DFT results

Ag diffusion along the coincidence interface of Rh(111) with Ti-terminated TiN(111), matched at 16:13 surface cells, rotated by 13.9°, TiN strained by -0.4% and -0.4% / DFT-PBEsol (remark: the same calculation in r2SCAN missed its lab check; an idealized interface) / substitutional silver energy relative to the most stable silver state there 0.00 eV